the reaction SiH2I2* → SiH2I* + I* on Mo(321); rev-vdW-DF2 (remark: this method missed its lab check; it probably has a faster way to split; no saddle, as the path falls straight to the products; a reactant or product has no intact minimum; further bonds break past the saddle); barrier along the proposed path, relative to the gas-phase reactant: -4.18 eV
the reaction RuO4* → RuO3* + O* on Ru(0001) precovered with 5.9 O per nm², 1.02 nm² cell; RPBE//rev-vdW-DF2 (remark: no saddle was found on the path; the top lies below the separated reactants or products); barrier along the proposed path, relative to the gas-phase reactant: -1.49 eV